DFT results

r2SCAN+rVV10 predicts that the reaction Si2H6(g) → SiH3* + SiH3* (dissociative adsorption; the two halves go to the two atoms of one dimer) at whichever two nearby dimer atoms give the lowest path (bare Si and bare Si) on clean Si(001)-(2×1) surface, εxx = εyy = +1.5% (lateral cell area of 2.44 nm²) (remark: this method missed its lab check on barriers; a lower path may exist) has an activation barrier from the adsorbed state of 0.61 eV, a transition-state energy relative to the separated reactants of 0.04 eV, a reverse barrier of 2.65 eV and a max(Ej − Ei) over all states i and later states j of the reaction path of 0.61 eV. RPBE//r2SCAN+rVV10 predicts that the reaction SiCl4(g) → SiCl3* + Cl* (dissociative adsorption) at the two atoms of one dimer (bare Ge and bare Ge) on otherwise H-passivated Si(001)-2×1 surface (lateral cell area of 2.36 nm²) (remark: r2SCAN+rVV10 missed its lab check on barriers) has an activation barrier from the adsorbed state of 0.64 eV, a transition-state energy relative to the separated reactants of 0.92 eV, a reverse barrier of 1.72 eV and a max(Ej − Ei) over all states i and later states j of the reaction path of 0.92 eV.